First-principles data

- CsRb2PaO4 [C2/m]: DFT (r2SCAN) hole mass (at 3° from c) 1.8 m_e, hole mass (along b) 6.7 m_e, hole mass (at 3° from the normal to the bc plane) 40 m_e
- SrMgPt2Ga2 [P-3m1]: DFT (r2SCAN) states at the Fermi level per eV per atom of its element (Sr 4d) 0.31, states at the Fermi level per eV per atom of its element (Pt 5d) 0.23, states at the Fermi level per eV per atom of its element (Ga 4s) 0.061, states at the Fermi level per eV per atom of its element (Ga 4p) 0.56
- Ta2CrCo3 [R-3m]: DFT (r2SCAN) unscreened plasma energy of free electrons 2.76 eV, least unscreened plasma energy over polarisations 2.66 eV, lowest plasmon 20.67 eV, sunlight absorbed by an opaque piece 38 %, daylight through a 10 nm film 14 %, width of hyperbolic range 0.00 eV
- MgZr4InN2 [P-6m2]: DFT (r2SCAN) bulk modulus 120 GPa
- HfMnZn11 [C2/m]: DFT (r2SCAN) field gradient Vzz (Hf) -11.5 ×10²¹ V/m², field gradient's asymmetry (Hf) 0.14, quadrupole coupling size (Hf) 939 MHz, highest NQR line (Hf) 201 MHz, field gradient Vzz (Mn) 2.52 ×10²¹ V/m², field gradient's asymmetry (Mn) 0.80
- FeInCrF6 [C2]: r2SCAN+U volume 16.4 Å³/atom
- Ti3SIBr6 [P3m1]: r2SCAN+U+rVV10 electron effective mass 2.80 m_e
- ZnPtCl6 [C2]: r2SCAN+rVV10 cohesive energy with spin-orbit coupling 2.86 eV/atom
- C12H10BrCuN6 [P-1]: r2SCAN+rVV10 bulk modulus 18 GPa
- MgTe2O5 [Pbcn]: r2SCAN shifted to the HSE06 gap onset of direct absorption at 1 per μm 3.86 eV, calculated onset above band gap 0.49 eV, onset of direct absorption at 10 per μm 4.12 eV, direct absorption at 589 nm 0.00 per μm, efficiency of an ideal solar cell 0.5 μm thick by direct absorption 0.5 %
- C13H9NO2 [P21]: r2SCAN+rVV10 calculated least direct gap 2.48 eV
- Yb2Au3Sn2 [R-3m]: DFT (r2SCAN) states at the Fermi level 0.60 per eV per atom